DFT results

| Crystal | Symmetry | Functional | Remark | Mean carrier speed at the Fermi energy [10⁵ m/s] |
|---|---|---|---|---|
| CsCl-type RhMn | - | PBEsol | doubtful | 3.608 |
| LiBi | P4/mmm | rSCAN | - | 14.61 |
| HfN | P63/mmc, hexagonal | PBE | doubtful | 5.164 |
| Sn2CGe | R3m, rhombohedral | WC | doubtful | 4.661 |
| AuPtTi2 | P4/mmm, tetragonal | PBE | doubtful | 3.230 |
| InBi | P4/nmm | revPBE | - | 6.728 |
| Cu3Pt | Pm-3m, cubic | PBEsol | doubtful | 5.901 |
| TiSe | P63/mmc, hexagonal | LDA | doubtful | 2.513 |